Simulation summary

1. protolytic elimination of HCl from SiHCl3 + CH3CH(CH3)OH to form SiHCl2OCH(CH3)2 in the gas phase: transition-state theory with Eckart tunneling on CCSD(T)//ωB97X-D3(BJ) (remark: the same calculation in ωB97M-V missed its lab check on rates) log10 of the rate constant in cm³ molecule⁻¹ s⁻¹ (100 °C, high-pressure limit) -22.1, log10 of the rate constant in cm³ molecule⁻¹ s⁻¹ (200 °C, high-pressure limit) -20.7, log10 of the rate constant in cm³ molecule⁻¹ s⁻¹ (300 °C, high-pressure limit) -19.8, log10 of the rate constant in cm³ molecule⁻¹ s⁻¹ (400 °C, high-pressure limit) -19.2
2. amorphous indium gallium oxide with an atomic In:Ga ratio of 2:1, In atom (with a share of the trapped electrons; neighbours O at 2.14, 2.16, 2.23 and 2.24 Å; nearest metal In at 2.90 Å; 1.81 Å from the defect) at an O vacancy (charge 0; the missing O was bonded to 2 In and 1 Ga; nearest metals In at 1.5 Å, In at 1.8 Å, Ga at 1.9 Å, Ga at 3.5 Å and In at 3.6 Å): LAK on r2SCAN geometries (remark: such values missed their lab check, which had only other elements; a learned potential made the glass) quadrupole coupling C_Q of ¹¹⁵In 279 MHz, field-gradient asymmetry η 0.45
3. a-Si3N4 (4.3 NH2/nm², 4.3 NH/nm²) after the reaction N-H* + MoO2Br2 → N-MoO2Br* + HBr, H2 adsorbed, 10 Pa gas pressure, 1.16 nm² cell: transition-state theory on rev-vdW-DF2//r2SCAN+rVV10 (remark: not checked against measurements; one patch of a glass that a learned potential made; the precursor's own reaction is doubtful; the slab has a lower form) log10 of the equilibrium fractional coverage by the intact molecule, ignoring reactions (250 °C) -7.5
4. H-terminated Si(001)-(2×1) under +1.5% biaxial strain, reaction Si2H6(g) + H* → SiH3* + SiH4(g) (exchange with a surface group; the molecule's Si atom gives one of its own H atoms to the leaving group, and takes the surface's) at a surface Si atom, cell cross-section 2.44 nm² parallel to the surface: ωB97M-V//r2SCAN+rVV10 with a CCSD(T) cluster correction (remark: not checked against measurements) activation barrier (from the adsorbed state) 2.04 eV, transition-state energy (relative to the separated reactants) 1.55 eV, reverse barrier (from an intermediate) 2.10 eV, overall barrier (largest rise from any state to a later one, desorption included) 2.04 eV
5. the reaction SiHOC(CF3)(CHC(CF3)(O))* → SiOC(CF3)(CHC(CF3)(O))* + H* on Ru(0001): r2SCAN+rVV10//rev-vdW-DF2 (remark: the same calculation in rev-vdW-DF2 missed its lab check) activation barrier from the adsorbed reactant 0.04 eV
6. amorphous oxide with a metal composition of In:Ga:Zn = 1:1:2, Zn atom (bonded to 4 O; 3.29 Å from the defect) at interstitial H (charge -1; as a hydroxyl; nearest metals In at 2.5 Å, In at 2.6 Å, In at 2.8 Å, Zn at 2.8 Å and Ga at 3.0 Å): LAK on r2SCAN geometries (remark: such values missed their lab check; a learned potential made the glass; metals trap two of the electrons, and in HSE06 such forms are almost never as stable as charge +1; includes a lasting rearrangement of the glass; the sign means little, as η is near 1) quadrupole coupling C_Q of ⁶⁷Zn 43.7 MHz
7. gaseous MoF2(OH), name: difluoro(hydroxo)molybdenum: PBE0-D3(BJ)//ωB97X-D3(BJ) (remark: not checked against measurements; a ground state's spin is unsure) adiabatic electron affinity 0.83 eV, anion vertical detachment energy 0.95 eV
8. gas-phase dissociative electron attachment e⁻ + TaCl3(NEtMe) → TaCl3 + NEtMe⁻: r2SCAN-D4//ωB97X-D3(BJ) (remark: not checked against measurements; a ground state's spin is unsure) thermochemical threshold energy at 0 K 3.20 eV
9. freestanding (101)-oriented HfO2 thin film 6 cation layers thick, cut from the ferroelectric orthorhombic Pca2_1 phase, polarization along c, per 36 Å² cell: 3 H2O on each side, 1 H⁺ removed from the positive side and added to the negative side: r2SCAN+rVV10 (remark: not checked against measurements) mean bond length of OH bound to 2 cations (at the polarization's positive face) 2.27 Å, mean Bader charge of OH bound to 2 cations (at the polarization's positive face) -0.70 e, mean bond length of OH bound to 3 cations (at the polarization's positive face) 2.28 Å, mean Bader charge of OH bound to 3 cations (at the polarization's positive face) -0.69 e, mean bond length of H2O bound to 1 cation (at the polarization's positive face) 2.25 Å, mean Bader charge of H2O bound to 1 cation (at the polarization's positive face) 0.00 e
10. alpha-quartz O2Si (P3221), complex formed by substitutional B on the Si site and substitutional F on the O site, charge -1, spin 1/2, about C1 symmetry, nucleus: O with 2 Si at 1.60 to 1.65 Å, 1.65 Å from the atom with the most spin, the higher in isotropic coupling's size of 2 such: DD-PBE0 on HSE06 geometries (remark: this charge is never the stable one) isotropic ¹⁷O hyperfine coupling a -59.4 MHz, axial ¹⁷O hyperfine coupling b (A∥ = a + 2b) -5.47 MHz, quadrupole coupling eQVzz/h of ¹⁷O -5.64 MHz, net spin on the atom (in its Voronoi cell) 0.037 electrons
11. W(110) with 3.5 Cl/nm² on the terrace, etch step *WCl3 + *Cl → WCl4(g) (the W is an adatom, and takes Cl from the terrace), simulation cell with a 1.13 nm² cross-section parallel to the surface: r2SCAN+rVV10 (remark: not checked against measurements; a higher saddle may lie on the way) activation barrier 0.66 eV
12. wurtzite GaN (P63mc), Ca on Ga's site next to a vacancy of N, net spin 0 μB at charge +2 and 1 μB at charge +1: HSE06 + one-dimensional multiphonon theory (remark: such values missed their lab check badly, and real capture can be far faster) direct multiphonon capture cross-section at 300 K (hole capture at charge +1) 4.2e-17 cm², direct multiphonon capture cross-section at 150 K (hole capture at charge +1) 9.9e-18 cm², direct multiphonon capture cross-section at 450 K (hole capture at charge +1) 7.3e-17 cm², direct multiphonon capture coefficient at 300 K (hole capture at charge +1) 4.2e-10 cm³/s, activation energy of the capture cross-section near 300 K (hole capture at charge +1) 0.04 eV